| Compound | Case | Theory | Remark | Relative energy ΔE referenced to 0.5 perovskite BaZrO3 and 0.5 perovskite BaSnO3 [meV per formula unit] |
|---|---|---|---|---|
| perovskite-type BaZrO3 in which tin replaces 4 of the zirconium atoms in 8 formula units | one quasi-random structure, cell and atomic positions fully optimized | DFT (LDA) | not checked against measurements | -79.2 |